DFT (r2SCAN) gives antiperovskite Sc3InN (space group Pm-3m) (-1.2% uniaxial strain along [110]) a ρ_calc of 4.991 g/cc, an avg. NN distance r_NN of 2.399 Å, a minimum first-shell coordination distance d_min of Sc of 2.216 Å, a maximum first-shell bond length around scandium of 2.233 Å and an average lateral strain of 0.226 %.
optPBE-vdW gives ordered Si0.5Ge0.5C (space group Ama2, no. 40) a near-Fermi-level density of states (DOS, window half-width ≈ 0.4 eV) of 0.278 states/eV per atom.
DFT-PBEsol gives Ag2In2SeS3 (space group C2, no. 5) (biaxially strained by +1.5% in the (001) plane) a cell volume per atom of 24.9 Å³ per atom.
DFT-PBEsol predicts that AlGaN2 (space group P4/mmm) has a cell volume per atom of 8.9 Å³ per atom.
r2SCAN+D3(BJ) gives ZnIn3PTe4 (space group P1, no. 1) a cell volume per atom of 31.5 Å³ per atom.
HISS gives MnNi5 (space group Cmmm, no. 65) (remark: doubtful) a cell volume per atom of 12.6 Å³ per atom.
DFT (r2SCAN) predicts that CsVTe3 (space group C222_1, no. 20) has a cell volume per atom of 35.3 Å³ per atom.
r2SCAN+D3(BJ)-ATM gives FrAgCu2Se2 (space group C2/m) a one-third of the trace of the high-frequency dielectric tensor of 4.948 and an isotropically averaged refractive index n(λ → ∞) of 2.224.
DFT (r2SCAN) gives SnSi2Ge3 (space group I-4m2, no. 119) (+2% [001] uniaxial strain, lateral dimensions fixed) an avg. NN distance r_NN of 2.470 Å, a minimum first-shell coordination distance d_min of Ge of 2.439 Å and a maximum first-shell bond length around germanium of 2.614 Å.
DFT (r2SCAN) predicts that Cd2AgInS4 (space group Cm, no. 8) has a calculated minimum direct band gap of 0.567 eV.
DFT-PBEsol gives Co3Ge (space group Pm-3m, no. 221) (remark: without LO-TO splitting) a top zone-centre optical mode of 281 cm-1.
evGW@r2SCAN predicts that BaSiP2O8 (space group C2/m, no. 12) has a calculated band gap of 8.83 eV.
DFT (LDA) predicts that Y2TiAl9 (space group P-3m1, no. 164) has a calculated band gap of 0.00 eV.
DFT-PBEsol gives TaW3 (space group P4/mmm, no. 123) a near-Fermi-level density of states (DOS, window half-width ≈ 0.2 eV) of 0.381 states/eV per atom, an average Fermi velocity of 7.798 10⁵ m/s, a direction-averaged Drude plasma frequency of 7.280 eV, a Drude plasma frequency for light polarized in the basal plane of 7.282 eV, an intraband plasma frequency ω_p (E ∥ c) of 7.274 eV and a ρ × λ (directional average) of 8.944 10⁻¹⁶ Ω m².
DFT (r2SCAN) predicts that K3Sc3Te5Se (space group Cm, no. 8) has an avg. distance from Se to its 3 NNs of 2.757 Å and an avg. distance from Te to its 3 NNs of 2.963 Å.
r2SCAN+SOC gives NiAlGe (space group F-43m, no. 216) a near-Fermi-level density of states (DOS, window half-width ≈ 0.2 eV) of 0.332 states/eV per atom and an average Fermi velocity of 9.139 10⁵ m/s.